Simulation summary

According to r2SCAN+rVV10, a free-standing α-Ga2O3(10-10) slab (corundum, R-3c) with 10 cation layers (indexed on a 5.0 × 5.0 × 13.4 Å cell, with 7 H2O taken up on each face per 67 Å² cell) (remark: not checked against measurements; some molecules are loosely bound and turn easily; sensitive to the arrangement of H) has a spacing between cation layers 1 and 2 (counted from the face with the higher vacuum level) of 1.478 Å, a spacing between cation layers 2 and 3 (counted from the face with the higher vacuum level) of 1.425 Å, a spacing between cation layers 3 and 4 (counted from the face with the higher vacuum level) of 1.448 Å, a spacing between cation layers 4 and 5 (counted from the face with the higher vacuum level) of 1.432 Å, a spacing between cation layers 5 and 6 (counted from the face with the higher vacuum level) of 1.445 Å and a spacing between cation layers 6 and 7 (counted from the face with the higher vacuum level) of 1.431 Å. According to DFT-HSE06, the carbon-calcium pair (C_Al–Ca_Al) in alpha-aluminium oxide (R-3c) (charge -3, spin 1/2, about C1 symmetry, nucleus: O with 3 Al at 1.75 to 1.83 Å, 2.4 Å from the atom with the most spin) has a net p spin on the atom (in its PAW sphere) of 0.046 electrons. At the rev-vdW-DF2 level, solid Ru(C5Me5)(C5H7N2) (C5H7N2 has SMILES Cc1cc(C)[n-]n1) (molecular crystal, space group P212121, 4 formula units per primitive cell) (remark: this method missed its lab check on differences between like compounds; melting and decomposition are ignored; this method overstates metal-organics' vapor pressures, on average over tenfold; this functional's sublimation energies depend on the pseudopotentials) shows a log10 of the vapor pressure in Pa (75 °C) of -0.3. At the DFT-r2SCAN level, an H atom (of a hydroxyl; nearest O at 0.971 and 2.02 Å; its O has Zn at 2.01 Å (which has 4 O), Zn at 2.01 Å (5 O), Zn at 2.04 Å (4 O)) at interstitial H (charge +1; as a hydroxyl; nearest metals Zn at 2.2 Å, Zn at 2.3 Å, Zn at 2.5 Å, Zn at 2.7 Å and Zn at 2.7 Å) in amorphous In-Zn-O with In:Zn = 1:3 (remark: such values missed their lab check, which had only other elements; a learned potential made the glass) shows a quadrupole coupling C_Q of ²H of 0.278 MHz and a field-gradient asymmetry η of 0.04. At the harmonic transition-state theory on RPBE//rev-vdW-DF2 level, the dissociation of adsorbed CO into C and O adatoms on Rh(211) with 5.6 preadsorbed C atoms per nm² (1.07 nm² cell) (remark: the surface itself rearranges; the layer has a lower arrangement that the search missed; the layer rearranges into a lower form than its reference) shows a log10 of the forward rate constant in s⁻¹ (200 °C) of -19.8, a log10 of the forward rate constant in s⁻¹ (300 °C) of -14.3, a log10 of the forward rate constant in s⁻¹ (400 °C) of -10.4 and a log10 of the backward rate constant in s⁻¹ (300 °C, per site at unit coverages) of 1.4. At the RPBE//r2SCAN+rVV10 level, the etch step (*O)SiF3 + HF(g) + NH3(g) → *OH + NH3(g) + SiF4(g) (HF breaking the last Si-O back bond, with NH3 as the proton's relay; once the site has reacted with 1 HF) on α-quartz SiO2(0001) with 9.7 geminal silanols per nm² (1.44 nm² cell) (remark: not checked against measurements) shows a reaction energy (from the separated reactants to the separated products) of -1.08 eV, a reaction energy (from the separated reactants to the adsorbed products, before desorption) of -0.98 eV and a desorption energy of both gaseous products of -0.10 eV. At the DFT-r2SCAN level, Ca on Hf's site next to Ta on Hf's site in monoclinic HfO2 (P21/c) (charge -1) (remark: such values missed their lab check, which had only other elements) shows an initial-state Hf 4f binding-energy shift from the perfect crystal (one atom 3.6 Å from the defect's centre) of -0.40 eV, an initial-state Hf 4f binding-energy shift from the perfect crystal (one atom 4.4 Å from the defect's centre, the lower in value of 2 sorts there) of -0.37 eV, an initial-state Hf 4f binding-energy shift from the perfect crystal (one atom 4.4 Å from the defect's centre, the higher in value of 2 sorts there) of -0.25 eV and an initial-state Hf 4f binding-energy shift from the perfect crystal (one atom 4.5 Å from the defect's centre) of -0.06 eV. At the ωB97X-D3(BJ) level, the product complex of the gas-phase reaction Ru(C2H5)Cp(CO)2 + Si(OH)3(Si(OH)3) → Ru(Si(OH)3)(C2H5)(CO)2 + Si(OH)3(cyclo[CHCHCHCHCH]) (singlet; second reactant: a molecular model of an oxygen vacancy, which is an Si-Si bond; surface modeled: silica) shows an entropy at 298 K and 1 bar relative to the separated reactants of -221.8 J/(mol K), a Ru-O distance (additional bond between the two reactants) of 2.21 Å, a Ru-O Mayer bond order (additional bond between the two reactants) of 0.28 and a total Hirshfeld charge on the first reactant's atoms of -0.04 e. At the LAK on r2SCAN geometries level, a Ga atom (bonded to 4 O; 3.16 Å from the defect) at interstitial H (charge -1; as H on metal; nearest metals In at 1.8 Å, In at 2.0 Å, Ga at 2.7 Å, Ga at 2.9 Å and Ga at 3.0 Å) in amorphous In-Ga-O with In:Ga = 1:2 (remark: such values missed their lab check; a learned potential made the glass; usually not the lowest form at this charge) shows a quadrupole coupling C_Q of ⁷¹Ga of 13.8 MHz. According to collision-limit rate theory on ωB97M-V//ωB97X-D3(BJ), the protolysis CuI + CH3CH(CH3)OH → Cu(CH3CH(CH3)O) + HI (gas phase) (remark: this method missed its lab check on rates; no saddle was found, and the real rate may be far lower; the pair may be trapped as a complex) has a log10 of an upper bound on the reaction probability per collision (100 °C, high-pressure limit) of -23.6, a log10 of an upper bound on the reaction probability per collision (200 °C, high-pressure limit) of -18.8, a log10 of an upper bound on the reaction probability per collision (300 °C, high-pressure limit) of -15.7 and a log10 of an upper bound on the reaction probability per collision (400 °C, high-pressure limit) of -13.5. According to r2SCAN on HSE06 geometries, the gallium-nitrogen pair (Ga_Hf–N_O) in hafnium zirconate (HfZrO4) (Pc) (polar orthorhombic phase, Hf and Zr in alternate (001) planes, charge +3, spin 1/2, on the O site with 1 Hf and 2 Zr at a mean 2.11 Å, about C1 symmetry, nucleus: O with 1 Ga at 1.88 Å, 2 Zr at 2.17 to 2.27 Å and 1 Hf at 2.25 Å, 2.83 Å from the atom with the most spin) (remark: in a test radical the isotropic part was over 25% off the all-electron value) has an isotropic ¹⁷O hyperfine coupling a of -3.18 MHz and an axial ¹⁷O hyperfine coupling b (A∥ = a + 2b) of -2.38 MHz. At the DFT-PBEsol level, the band of the C-C stretch of CH3 bonded to C (mixed with the rock of CH3 bonded to C; skeletal bend at C bonded to three C and N; the highest in wavenumber of 3 such; 2 modes per cell) at the reacting site before the step O-H* + O-SiH2(NHtBu)* → (O)2SiH2* + tBuNH2 (earlier: SiH2(NHtBu)2 binds at O-H and loses NHtBu as tBuNH2) on OH-terminated amorphous InGaZnO4 (6.9 OH nm⁻²) (1.2 nm² cell) (remark: such values missed their lab check in r2SCAN+rVV10; one small patch, and a learned potential made the glass) shows a harmonic wavenumber (intensity-weighted mean) of 1226 cm-1. According to optB86b-vdW, 3-layer GaSe with AbbA BccB CaaC stacking (sites lettered from the bottom, anions in capitals) (remark: not checked against measurements; sensitive to the choice of valence shells) has an interlayer binding energy (per interface) of 18.71 meV/Å². According to PBEsol ΔSCF on r2SCAN+rVV10 geometries, an O atom (bonded to 3 Cu of the surface; one of 2 alike) of the adsorbed product of the step O2 → O* + O* (O2 dissociates at its O-O bond) on clean (111) surface of copper (coverage 1.14 per nm²) (remark: not checked against measurements; the product may have lower forms) has a core-level O 1s binding-energy shift (relative to O bonded to 2 H in gaseous H2O, after adding the adsorbate-free surface's work function) of -5.65 eV. At the RPBE//rev-vdW-DF2 level, the reaction Al(C2H5)3* → Al(C2H5)2* + C2H5* on Al-terminated Al3Ti(110) precovered with 2.9 N(CH3)2 per nm² (1.4 nm² cell) (remark: any barrier to entering the layer is left out) shows an energy of the transition state relative to the gas-phase reactant of 1.70 eV. According to rev-vdW-DF2, an ordered monolayer of the thiol C11H22S (R-SH → RS* + H*, R = undec-10-enyl, H* on a surface anion) on unmodified AlN (10-10) surface (2.59 molecules per nm², 2 per cell) (remark: this kind of calculation missed its lab check; such tilts were far too large) has a mean tilt of the tails from the surface normal of 62.5 degrees.